Simulation summary

Within N12, Bi1 In4 N1 P2 (No. 25) (remark: doubtful: differences from other cells or methods may come from unequal k-meshes, smearings or other settings; without LO-TO splitting) is found to have an ω_max(Γ) of 404 cm-1. Mo1 Rh1 Zr2 (No. 123) was studied in DFT (PBEsol) (remark: without LO-TO splitting), where its ω_max(Γ) equals 234 cm-1. Within DFT (PBEsol), MgCd2Te3 (P3m1) (remark: without LO-TO splitting) is found to have an ω_max(Γ) of 255 cm-1. Cl1 H3 Si1 (No. 31) was studied in HSE06+D3 (remark: without LO-TO splitting), where its ω_max(Γ) equals 2285 cm-1. Within DFT (r2SCAN), Mn1 Ni4 Sc1 (No. 216) (remark: without LO-TO splitting) is found to have an ω_max(Γ) of 369 cm-1. Within PET-MAD-S 1.6 (machine-learned potential), Ge1 Hf1 P1 (No. 129) (remark: without LO-TO splitting) is found to have an ω_max(Γ) of 273 cm-1. Within PET-OMAD-S (machine-learned potential), In5N2PAs2 (R3m) (+2.4% biaxial strain in the (0001) plane, other dimensions held) (remark: without LO-TO splitting) is found to have an ω_max(Γ) of 501 cm-1. Within SevenNet-l3i5 (machine-learned potential), Au3 Ba1 Ga1 (No. 107) (remark: without LO-TO splitting) is found to have an ω_max(Γ) of 152 cm-1. Within DFT (PBEsol), Al4 Bi1 N1 P2 (No. 25) (remark: without LO-TO splitting) is found to have an ω_max(Γ) of 520 cm-1. Within DFT (r2SCAN), Mn3 Si1 V2 (No. 166) (remark: doubtful; without LO-TO splitting) is found to have an ω_max(Γ) of 549 cm-1. Within PBE0, Al2SiTe (I-42d) (+2.25% shear strain between [001] and [100]) (remark: without LO-TO splitting) is found to have an ω_max(Γ) of 477 cm-1. Within PET-OMat-S (machine-learned potential), zinc-blende BeS ([001] axis strained uniaxially by -1%) (remark: without LO-TO splitting) is found to have an ω_max(Γ) of 560 cm-1. Al4 Cu1 In1 O8 (No. 160) was studied in SevenNet-0 (machine-learned potential) (remark: without LO-TO splitting), where its ω_max(Γ) equals 695 cm-1. Ni3 Ti2 (No. 12) (lattice parameters set to Ti₂Au₃ values) was studied in MACE-MPA-0 (machine-learned potential) (remark: without LO-TO splitting), where its ω_max(Γ) equals 145 cm-1. Within DFT (PBEsol), Bi3 Cd1 N1 (No. 221) (remark: without LO-TO splitting) is found to have an ω_max(Γ) of 76 cm-1. Al2 Cu1 Nb1 (No. 123) was studied in PET-OMat-S (machine-learned potential) (remark: without LO-TO splitting), where its ω_max(Γ) equals 355 cm-1. Within PET-MAD-S 1.6 (machine-learned potential), CaWF6 (Fm-3m) (remark: without LO-TO splitting) is found to have an ω_max(Γ) of 660 cm-1. pyrite-type MgO₂ ((001) in-plane biaxial strain of -1.5%) was studied in optB88-vdW (remark: without LO-TO splitting), where its ω_max(Γ) equals 863 cm-1. Within DFT (r2SCAN), Nb1 Pd1 W1 Zr1 (No. 71) ([010] axis strained by +2%, remaining dimensions unchanged) (remark: without LO-TO splitting) is found to have an ω_max(Γ) of 238 cm-1. Fe1 Mo1 Ti1 (No. 74) was studied in hybrid DFT (HSE06) (remark: without LO-TO splitting), where its ω_max(Γ) equals 381 cm-1. Within Stillinger-Weber (force field), Cd3Zn3SeTe5 (P3m1) (+1% uniaxial strain along [0001]) (remark: without LO-TO splitting) is found to have an ω_max(Γ) of 288 cm-1. PbSi3CGe3 (Amm2) was studied in hybrid DFT (HSE06) (remark: without LO-TO splitting), where its ω_max(Γ) equals 638 cm-1. Within DFT (PBEsol), Ba1 Bi1 F1 Mg1 (No. 129) (remark: without LO-TO splitting) is found to have an ω_max(Γ) of 268 cm-1. As1 La2 Te1 (No. 166) was studied in DFT (LDA) (remark: without LO-TO splitting), where its ω_max(Γ) equals 178 cm-1. Within PET-OMAD-S (machine-learned potential), Mo1 Pt1 Ru1 W1 (No. 47) (remark: without LO-TO splitting) is found to have an ω_max(Γ) of 207 cm-1. Within DFT (PBEsol), Cd1 Sn1 Sr1 (No. 186) (remark: without LO-TO splitting) is found to have an ω_max(Γ) of 150 cm-1. Within DFT (r2SCAN), C1 Hf2 (No. 162) (remark: without LO-TO splitting) is found to have an ω_max(Γ) of 555 cm-1. Zr3HfCN3 (I4mm) was studied in MACE-MPA-0 (machine-learned potential) (remark: without LO-TO splitting), where its ω_max(Γ) equals 505 cm-1. Within PET-OMAD-S (machine-learned potential), hexagonal close-packed Ba (initial space group Cmcm) (remark: without LO-TO splitting) is found to have an ω_max(Γ) of 68 cm-1. Pt1 Rh1 (No. 221) was studied in hybrid DFT (HSE06) (remark: without LO-TO splitting), where its ω_max(Γ) equals 175 cm-1. Cs2AuBr (P4/mmm) was studied in SevenNet-l3i5 (machine-learned potential) (remark: without LO-TO splitting), where its ω_max(Γ) equals 68 cm-1. Within DFT (PBEsol), Al2 Ga4 P5 Sb1 (No. 156) (lattice parameters set to Ga₄Al₂As₅Sb values) (remark: without LO-TO splitting) is found to have an ω_max(Γ) of 391 cm-1.